r²SCAN+rVV10 gives bis(ethylbenzene)molybdenum adsorbed on a full inhibitor layer of 3-hexyne (bound by hexyne → C6H9* + ½ H2; 3.4 per nm²), less one molecule per cell, on bare (110) face of tungsten (1.48 nm² supercell) a minimum distance between hydrogen atoms of the molecule and hydrogen atoms of the inhibitors of 2.04 angstrom, a Mo height of the precursor above the pristine layer's top heavy atom of 2.1 angstrom and a q_Bader of the adsorbed molecule of 0.22 e.

LAK on r²SCAN geometries gives an In atom (bonded to 6 O; 3.98 Å from the defect) at interstitial H (charge -1; as H on metal; nearest metals In at 1.9 Å, In at 2.0 Å, In at 2.8 Å, In at 2.8 Å and In at 3.1 Å) in glassy In₂O₃ (remark: such values missed their lab check, which had only other elements; a learned potential made the glass; usually not the lowest form at this charge; includes a lasting rearrangement of the glass) a ¹¹⁵In quadrupolar coupling constant C_Q of 186 MHz.

r²SCAN+rVV10//rev-vdW-DF2 gives the transformation of surface-bound Ti(NH₃)I into surface-bound Ti(NH₂)(HI) on the nitrogen/titanium-terminated (100) face of TiN (remark: the same calculation in rev-vdW-DF2 missed its lab check; the barrier may be too low, as DFT didn't follow the whole path) an Ea from the adsorbed reactant of 2.56 eV.

HSE06-D3(BJ)//r²SCAN+rVV10 with a ωB97M-V cluster correction predicts that the reaction SiHCl3(g) → SiHCl2* + Cl* (dissociative adsorption) at the two atoms of one dimer (bare Si and bare Si) on Si(001)-(2×1):H surface, apart from the reacting sites (2.36 nm² surface cell) (remark: r2SCAN+rVV10 missed its lab check on barriers) has an Ea from the adsorbed state of 0.20 eV, an ETS relative to separated reactants of -0.29 eV, an Ea,rev of 2.25 eV and an effective energy barrier (largest climb from any state to any later state on the path) of 0.20 eV.

HSE06 on r²SCAN+rVV10 geometries predicts that wurtzite GaN with Zn on 4.17% of the cation sites and Zr on 4.17% of the cation sites (stress-free, one quasi-random Ga44Zn2Zr2N48 cell, uniform polarization reversal through the layered hexagonal structure) (remark: not checked against measurements) has a polarization reversal barrier of 426.9 meV per formula unit.

r2SCAN predicts that elemental ruthenium (Ru) in P6₃/mmc, no. 194 ([0001] tensile deformation with full transverse and shear relaxation) (remark: past the first instability in r2SCAN) has a volume change at 22.5% tensile strain of 13.7 %.

r²SCAN + a Boltzmann size-effect model gives L12 YIn₃ (monocrystalline with (110) top facet, current flow in the plane of that facet and normal to [001], zero surface specularity) (remark: not checked against measurements; its bulk resistivity comes from a calculation that missed its lab check) a line resistivity at 295 K (5 nm CD, aspect ratio 1) of 33.1 μΩ·cm, a line resistivity at 295 K (10 nm CD, aspect ratio 1) of 23.5 μΩ·cm and a line resistivity at 295 K (20 nm CD, aspect ratio 1) of 18.3 μΩ·cm.

rev-vdW-DF2//r²SCAN+rVV10 predicts that HfCl₄ adsorbed at aminated monoclinic HfO₂(001) (bridging NH₂: 3.8 nm⁻², bridging OH: 3.8 nm⁻²) (molecular adsorbate, areal density 0.95 nm⁻²) (remark: not checked against measurements; the surface is metastable, as it has a lower form) has an E_ads (negative for stable adsorption) of -1.94 eV.

r2SCAN predicts that Si on W's site paired with one W vacancy in pentatungsten trisilicide (W₅Si₃) in I4/mcm, no. 140 (remark: this method missed its lab check on diffusion in compounds; a lower path may exist) has a basal-plane migration energy of 4.03 eV, a basal-plane diffusion activation energy Q, E_f + Em, stoichiometric composition at 300 °C of 6.69 eV, a migration energy in the basal plane, referenced to the lowest-energy metastable state on the migration path of 3.89 eV, a migration barrier along c of 3.28 eV, a defect formation energy plus migration barrier along the c axis, stoichiometric crystal at 300 °C of 5.95 eV and a migration energy along c, referenced to the lowest-energy metastable state on the migration path of 3.15 eV.

PBE0-D3(BJ)//ωB97X-D3(BJ) predicts that gaseous FeOF2⁺ (quartet, cation of: difluorooxoiron) (remark: the doublet is spin-contaminated, so the true gap may differ much; a ground state's spin is unsure) has an electronic energy of the doublet relative to the quartet of 0.61 eV.

HSE06 on r²SCAN+rVV10 geometries gives tetragonal (P42/nmc) HfO₂ with uncompensated O vacancies on 1.56% of the O sites (sharing the in-plane lattice of the polar phase's (111) film at +2% biaxial strain, in the orientation where its own energy is lowest, Hf₃₂O₆₃ computational cell) (remark: not checked against measurements; the tetragonal cell is distorted, and is tetragonal only on average) a calculated energy band gap (counting any defect levels) of 2.58 eV.

RPBE//rev-vdW-DF2 predicts that Al(N(CH₃)₂)Cl₂ adsorbate on CoAl(110) with mixed Al/Co termination (remark: the same calculation in rev-vdW-DF2 missed its lab check; some starts fell apart, so it may be short-lived) has an adsorption energy (negative values indicate binding) of -0.94 eV and an E_f [Al(s)/CH₄(g)/NH₃(g)/HCl(g)/H₂(g) references] of -0.92 eV.